HSE06 hybrid DFT predicts that a Mo_{Cr} center in monoclinic CrAl₅ (C2/c, #15) (substitution level 1/6) has a density of states within about 0.4 eV of the Fermi level of 0.267 states/eV per atom.
HSE06 hybrid DFT gives a Ga_{Si} center in tetragonal YRe₄Si₂ (P4₂/mnm, #136) (substitution level 1/8) a density of states within about 0.4 eV of the Fermi level of 0.328 states/eV per atom.
HSE06 hybrid DFT predicts that a Hg_{Au} center in triclinic Au₂Cu₁₃ (P-1, #2) (substitution level 1/4) has a density of states within about 0.4 eV of the Fermi level of 0.234 states/eV per atom.
DFT (PBEsol) predicts that tetragonal Sc₂Pt₁₀SbAs (I4/mmm, #139) (remark: doubtful: the average over energy may be far from the value at the Fermi level itself, and can even change the other way) has a density of states within about 0.4 eV of the Fermi level of 0.229 states/eV per atom.
optB88-vdW predicts that Mn5Si3 (P63/mcm) has a density of states within about 0.4 eV of the Fermi level of 1.149 states/eV per atom.
r2SCAN meta-GGA gives monoclinic Bi₆Sb₄SeS (C2/m, #12) a density of states within about 0.4 eV of the Fermi level of 0.465 states/eV per atom, a shear modulus (Hill average) of 16.04 GPa, a Young's modulus (Hill average) of 44.04 GPa, a Poisson's ratio (Hill average) of 0.373, a longitudinal speed of sound in a polycrystal of 3.064 km/s and a transverse speed of sound in a polycrystal of 1.380 km/s.
WC gives a neutral Sr vacancy in SrMg2PtIn (I4mm) (25-atom cell) a density of states within about 0.4 eV of the Fermi level of 0.471 states/eV per atom.
HSE06 hybrid DFT predicts that a neutral Hᵢ center in tetragonal Ta₄CoP (P4/mcc, #124) (24-atom supercell) has a density of states within about 0.4 eV of the Fermi level of 0.421 states/eV per atom.
r2SCAN meta-GGA gives a neutral V_{Si} center in tetragonal HfTa₂Si₂ (P4/mbm, #127) (40-atom supercell) a density of states within about 0.4 eV of the Fermi level of 0.298 states/eV per atom.
HSE06 hybrid DFT predicts that a neutral V_{Bi} center (site 1 of 2) in rhombohedral NaRuBi₂O₆ (R3, #146) (30-atom supercell) has a density of states within about 0.4 eV of the Fermi level of 0.365 states/eV per atom.
AM05 gives a Cu_{Ir} center in tetragonal IrNi₂Ge (P4/mmm, #123) (substitution level 1/8) a density of states within about 0.4 eV of the Fermi level of 0.836 states/eV per atom.
r2SCAN+SOC gives an In_{Ge} center in tetragonal Ni₉Ge₂As (P4/mmm, #123) (substitution level 1/8) (remark: doubtful: the average over energy may be far from the value at the Fermi level itself, and can even change the other way) a density of states within about 0.4 eV of the Fermi level of 0.651 states/eV per atom.
DFT (PBEsol) predicts that an Au_{Pd} center (next to 2 Cr, 8 Pd and 2 Zn) in orthorhombic CrPd₆Zn (Pmmm, #47) (substitution level 1/24) has a density of states within about 0.4 eV of the Fermi level of 0.968 states/eV per atom, a net spin moment of the cell of 0.000 μB and a largest spin moment on one atom of 2.780 μB.
DFT (PBEsol) predicts that trigonal Sc₄TiMnNi₆ (P-3m1, #164) has a density of states within about 0.4 eV of the Fermi level of 0.894 states/eV per atom, a spin polarisation near the Fermi level of -8.52 %, a largest spin moment on one atom of 2.668 μB, a magnetocrystalline anisotropy (positive for an easy axis) of -0.045 meV/atom, a magnetocrystalline anisotropy per volume (positive for an easy axis) of -0.519 MJ/m³ and an orbital moment of the most magnetic element of 0.013 μB.
r2SCAN meta-GGA predicts that a neutral Cᵢ center in rhombohedral Mg₄YCu₂ (R-3m, #166) (28-atom supercell) has a density of states within about 0.4 eV of the Fermi level of 0.358 states/eV per atom.
DFT (PBEsol) predicts that an In_{Au} center in rhombohedral Ba₂MgAu₆Si (R-3m, #166) (substitution level 1/18) has a density of states within about 0.4 eV of the Fermi level of 0.429 states/eV per atom.
HISS predicts that rhombohedral Ag₃Ga₂ (R-3, #148) (remark: doubtful) has a density of states within about 0.4 eV of the Fermi level of 0.201 states/eV per atom.
HSE12s predicts that a neutral Ge vacancy (site 6 of 7) in Ge7Si4C (Cm) (36-atom cell) has a density of states within about 0.4 eV of the Fermi level of 0.172 states/eV per atom.
HSE06 hybrid DFT predicts that tetragonal Hf₃Ru₂Ir (P4/mmm, #123) has a density of states within about 0.4 eV of the Fermi level of 0.380 states/eV per atom.
DFT (PBEsol) gives a neutral In vacancy (next to 12 Rh) in Rh7In3 (P-1) (30-atom cell) a density of states within about 0.4 eV of the Fermi level of 1.186 states/eV per atom.
r2SCAN+rVV10 predicts that a vanadium atom occupying a Nb lattice site in tetragonal FeNbGe₂ (P4/nmm, #129) (substitution level 1/8) has a density of states within about 0.4 eV of the Fermi level of 0.360 states/eV per atom, a spin polarisation near the Fermi level of -31.51 %, a net spin moment of the cell of 24.23 μB and a largest spin moment on one atom of 2.868 μB.
r2SCAN meta-GGA predicts that monoclinic Ba₃Zn₄Ge₂ (C2/m, #12) has a density of states within about 0.4 eV of the Fermi level of 0.536 states/eV per atom.
HLE17 predicts that Mo substituting for Nb in CrTi2NbN4 (P2/m) (1 in 4) has a density of states within about 0.4 eV of the Fermi level of 0.552 states/eV per atom, a spin polarisation near the Fermi level of 16.45 %, a net spin moment of the cell of 9.88 μB and a largest spin moment on one atom of 3.014 μB.
BEEF-vdW gives a Pb_{In} center in rhombohedral Pd₄In₃ (R-3, #148) (substitution level 1/12) a density of states within about 0.4 eV of the Fermi level of 0.352 states/eV per atom.